DFT results

## otherwise clean Si(001)-2×1, band of the bend of SiH bonded to three Si (2 modes per cell) at the reacting site before the step Br* + H* → HBr(g) (at the two atoms of one dimer (Si-Br and Si-H)), 2.4 nm² cell
r2SCAN+rVV10 results
lowest harmonic frequency in the band: 605 cm-1
maximum harmonic wavenumber among the band's modes: 621 cm-1

## hydroxylated α-Al2O3(0001) slab bearing 15.3 bridging OH per square nanometer of surface, band of the bend of OH bonded to two Al and Ru (mixed with the bend of OH bonded to two Al; the 3rd highest in wavenumber of 3 such; 2 modes per cell) at the reacting site after the step O-H* + RuCp2 → O-Ru(C5H5)* + CpH, 1.4 nm² supercell
r2SCAN+rVV10 results
remark: such values missed their lab check in r2SCAN+rVV10; the product may have lower forms
lowest harmonic frequency in the band: 882 cm-1
maximum harmonic wavenumber among the band's modes: 899 cm-1
harmonic vibrational frequency for an electric field normal to the surface: 897 cm-1
ν̃_harm for in-plane polarised light: 883 cm-1

## α-cristobalite SiO2(101) with a single-silanol density of 4.9 nm⁻², band of the bend of CH bonded to two C and Ru (mixed with the C-C stretch of CH bonded to two C and Ru; the highest in wavenumber of 5 such; 2 modes per cell) at the reacting site before the step O-Ru(C5H5)* + H2O → O-Ru(OH)* + CpH (earlier: RuCp2 binds at O-H and loses Cp as CpH), 1.6 nm² supercell
r2SCAN+rVV10 results
remark: such values missed their lab check in r2SCAN+rVV10
lowest harmonic frequency in the band: 1407 cm-1
maximum harmonic wavenumber among the band's modes: 1427 cm-1

## bare Mo(110), band of the antisymmetric deformation of CH3 bonded to Al (2 modes per cell) at the reacting site after the step AlMe2(OiPr) → AlMe(OiPr)* + Me*, 1.1 nm² cell
r2SCAN+rVV10 results
remark: such values missed their lab check in r2SCAN+rVV10; the product may have lower forms
lowest harmonic frequency in the band: 1427 cm-1
maximum harmonic wavenumber among the band's modes: 1437 cm-1

## hydroxylated m-ZrO2(001) surface at a bridging OH coverage of 7.5 nm⁻², band of the umbrella of CH3 bonded to Si (3 modes per cell) at the reacting site after the step O-H* + SiMe3(NMe2) → O-SiMe3* + HNMe2, 1.1 nm² supercell
r2SCAN+rVV10 results
remark: such values missed their lab check in r2SCAN+rVV10; the product may have lower forms
lowest harmonic frequency in the band: 1250 cm-1
maximum harmonic wavenumber among the band's modes: 1264 cm-1
harmonic vibrational frequency for an electric field normal to the surface: 1264 cm-1
ν̃_harm for in-plane polarised light: 1253 cm-1

## clean Ru(0001), band of the rock of CH3 bonded to N (mixed with the antisymmetric N-C stretch of CH3 bonded to N; the 3rd highest in wavenumber of 3 such; 2 modes per cell) at the reacting site before the step NMe2* + H* → HNMe2 (earlier: HNMe2 dissociates at a bond to H), 1.0 nm² supercell
r2SCAN+rVV10 results
remark: such values missed their lab check in r2SCAN+rVV10
lowest harmonic frequency in the band: 1040 cm-1
maximum harmonic wavenumber among the band's modes: 1065 cm-1

## clean (0001) facet of hexagonal La2O3, band of the antisymmetric deformation of CH3 bonded to N (mixed with the umbrella of CH3 bonded to N; 4 modes per cell) at the reacting site after the step SiMe3(NMe2) → SiMe3* + NMe2*, 1.2 nm² supercell
r2SCAN+rVV10 results
remark: such values missed their lab check in r2SCAN+rVV10; the product may have lower forms
lowest harmonic frequency in the band: 1455 cm-1
maximum harmonic wavenumber among the band's modes: 1501 cm-1